| formula | space group | method | remark | result |
|---|---|---|---|---|
| hexagonal La (0001)/AlN (101̄0) stack | - | r2SCAN+rVV10 | - | shortest nearest-neighbour distance across the interface 2.52 Å; interface dipole barrier -0.220 eV |
| NaCl (110)/GeSe (001) stack, coincidence cell 2 | - | r2SCAN+rVV10 | - | work of interfacial separation 0.265 J/m2; shortest nearest-neighbour distance across the interface 3.12 Å; interface dipole barrier -0.161 eV |
| hexagonal NbN (101̄0) on SrHfO₃ (010) | - | r2SCAN+rVV10 with HSE06 band edges | this method failed a lab check: a barrier's change between two metals on one substrate | n-type Schottky barrier height 3.17 eV; p-type Schottky barrier height 2.58 eV |
| Cmcm NiB(010) on P42/mnm GeO2(100), fit 2 | - | r2SCAN+rVV10 | - | shortest nearest-neighbour distance across the interface 2.06 Å; interface dipole barrier -0.476 eV |
| PtSeTe/WS₂ heterobilayer | - | HSE06 with r2SCAN's spin-orbit shift | - | computed bandgap of WS₂ 2.04 eV; computed bandgap of PtSeTe 1.13 eV |
| Fm-3m KF(100) on I-42d CuInS2(110) | - | r2SCAN+rVV10 | - | work of interfacial separation 0.420 J/m2; shortest nearest-neighbour distance across the interface 2.13 Å; interface dipole barrier -2.98 eV |
| ZnSe (111)A/Ag₃PSe₄ (010) stack | - | r2SCAN+rVV10 | - | work of interfacial separation 0.484 J/m2; shortest nearest-neighbour distance across the interface 2.54 Å; interface dipole barrier -0.401 eV |
| Au (111)/SrS (100) stack, coincidence cell 2 | - | r2SCAN+rVV10 | - | shortest nearest-neighbour distance across the interface 2.77 Å; interface dipole barrier 1.92 eV |
| Fm-3m CaS(100) on R-3m RbLuS2(0001) | - | r2SCAN+rVV10 with HSE06 band edges | - | hole barrier from CaS into RbLuS₂ -3.03 eV; electron barrier from RbLuS₂ into CaS -2.86 eV |
| ZrSeS/MoSSe heterobilayer | - | r2SCAN+rVV10 | - | binding energy between the layers 15.6 meV/Å²; interlayer distance d 3.45 Å; interfacial dipole step ΔV 0.0711 eV |
| Ti₆ZnAl | #225 | DFT (r2SCAN) | - | magnetic moment per atom 0.00 μ_B/atom |
| AlN (101̄0)/CsPbF₃ (100) stack | - | r2SCAN+rVV10 | - | work of interfacial separation 2.08 J/m2; shortest nearest-neighbour distance across the interface 1.75 Å; interface dipole barrier 0.927 eV |
| hexagonal BN (0001)/GeSe (001) stack, coincidence cell 2 | - | r2SCAN+rVV10 | - | work of interfacial separation 0.182 J/m2; shortest nearest-neighbour distance across the interface 3.36 Å; interface dipole barrier -0.232 eV |
| orthorhombic MgSiN₂ | #33 | DFT (r2SCAN) | - | exothermicity of the reaction with Mg(s) 0.00 eV per Mg atom; first-step mass gain due to Mg uptake 0.0 % |
| TiO₂ (100) [P4₂/mnm]/ZnSiO₃ (110) stack, coincidence cell 2 | - | r2SCAN+rVV10 | - | work of interfacial separation 1.14 J/m2; shortest nearest-neighbour distance across the interface 1.82 Å; interface dipole barrier -0.152 eV |
| IrO₂ (110)/CuTe (001) stack | - | r2SCAN+rVV10 | - | work of interfacial separation 0.593 J/m2; shortest nearest-neighbour distance across the interface 2.22 Å; Φ(IrO₂) − Φ(CuTe) 1.35 eV |